Simulation summary

1. CdHg3ZnS5 in R3m, at a pressure of 0.5 GPa: DFT-PBEsol theoretical band gap 0.0 eV
2. Zn3Ga3Si2TaO14 in P321: r2SCAN+D3(BJ) theoretical direct band gap 3.668 eV
3. HgSbP in Cm, ε_[010] = +1.6%, uniaxial: DFT (LDA) N(E) within ~0.2 eV of EF 0.159 states/eV per atom, Fermi velocity averaged over the Fermi surface 5.489 10⁵ m/s
4. Lu2Si2O7 in C2/m, at 12 GPa: DFT-r2SCAN distance from O to its farthest first-shell neighbor 1.616 angstrom, dilatation ΔV/V -6.966 %